Calculated properties

Compound	Space group	Case	Theory	Remark	Overall ΔE per removed atom [eV]
CaF₂(111)	-	reaction Ca* + 2 F* + 2 SiI4(g) → Ca vacancy + CaI2(g) + 2 SiFI3(g) at a top Ca atom (originally bonded to 7 F), 1.52 nm² cell	RPBE//r²SCAN+rVV10	r2SCAN+rVV10 missed its lab check on which materials etch	3.34
(11-20) face of alpha-AlF₃	-	reaction Al* + 3 F* + 3 HBr(g) → Al vacancy + AlBr3(g) + 3 HF(g) at a top Al atom (originally bonded to 5 F), 1.39 nm² cell	rev-vdW-DF2//r²SCAN+rVV10	r2SCAN+rVV10 missed its lab check on which materials etch	4.25
amorphous ZrF₄ model	-	reaction Zr* + 4 F* + 3 Zn(C2H5)2(g) → Zr vacancy + ZrF(C2H5)3(g) + 3 ZnF(C2H5)(g) at a top Zr atom (originally bonded to 6 F), 1.39 nm² cell	rev-vdW-DF2//r²SCAN+rVV10	r2SCAN+rVV10 missed its lab check on which materials etch; one site of one small amorphous model	6.05
five-coordinate site of FeF₃(01-12)	-	reaction Fe* + 3 F* + 3 Al(CH3)3(g) → Fe vacancy + Fe(CH3)3(g) + 3 AlF(CH3)2(g) at a top Fe atom (originally bonded to 5 F), 1.33 nm² cell	ωB97M-V//r²SCAN+rVV10	r2SCAN+rVV10 missed its lab check on which materials etch	3.02
SnF4(001)	-	reaction Sn* + 4 F* + 4 Zn(C2H5)2(g) → Sn vacancy + Sn(C2H5)4(g) + 4 ZnF(C2H5)(g) at a top Sn atom (originally bonded to 6 F), 1.65 nm² cell	HSE06-D3(BJ)//r²SCAN+rVV10	r2SCAN+rVV10 missed its lab check on which materials etch	2.06
bulk SrF2	Fm-3m	etch reaction SrF2(s) + 2 pyridine(g) → SrF2(py)2(g) (py = pyridine)	ωB97M-V//r²SCAN+rVV10	only r2SCAN+rVV10 has a lab check's verdict	2.79
bulk LaCl3	P63/m	etch reaction LaCl3(s) + 2 H2O(g) → LaCl(OH)2(g) + 2 HCl(g)	r²SCAN+rVV10	-	4.72
crystalline ScF₃	Pm-3m	etch reaction ScF3(s) + 3 Hacnac(g) → Sc(acnac)3(g) + 3 HF(g) (acnac = 4-iminopent-2-en-2-olate)	ωB97M-V//r²SCAN+rVV10	only r2SCAN+rVV10 has a lab check's verdict	3.26